Simulation summary

When Ti in an interstitial position (Ti<sub>i</sub>) in ordered GeSe<sub>0.75</sub>S<sub>0.25</sub> (#2) (an ordered alloy) is calculated with HSE06 (remark: a lower state may be missing; less sure for a partly filled d or f shell; this method missed its lab check), the (3+/2+) charge transition level above the VBM is 0.52 eV and the (3+/2+) charge transition level below the CBM is 0.95 eV.

We ran r2SCAN+rVV10 on rev-vdW-DF2 geometries on an ordered monolayer of the amine C8H19N (R-NH2 → RNH2*, R = octyl) on bare tetragonal SrTiO3(001), TiO2-ended (4.95 molecules per nm², 3 per cell) (remark: this kind of calculation missed its lab check; such changes were mostly too negative) and found that its work function change upon coating (vacuum level shift, no band bending) is -2.88 eV.

We ran RPBE at r2SCAN's lattice on a N–Mg defect pair (N<sub>O</sub>–Mg<sub>Hf</sub>) in ferroelectric orthorhombic HfO<sub>2</sub> (charge +3, at a 3-fold site of O, C1 symmetry, local vibrational mode: the 3rd highest of 3) (remark: its lab check passed, but had no case like this) and found that its harmonic wavenumber ν̃ is 826 cm⁻¹.

We ran HSEsol on a Li–Mg defect pair (Li<sub>i</sub>–Mg<sub>Si</sub>) in α-quartz SiO<sub>2</sub> (in its lowest form at each charge) (remark: not checked against measurements) and found that its min eig(P<sub>ij</sub>), elastic dipole tensor, q = -1, E<sub>F</sub> − E<sub>VBM</sub> = 0 (positive for expansion) is 1.7 eV, its P<sub>2</sub> (principal elastic dipole components ordered P<sub>1</sub> ≤ P<sub>2</sub> ≤ P<sub>3</sub>, positive = expansive), q = -1, E<sub>F</sub> = E<sub>VBM</sub> is 1.7 eV and its largest elastic dipole eigenvalue at charge -1, Fermi energy at the valence-band maximum (positive if the lattice expands) is 10.4 eV.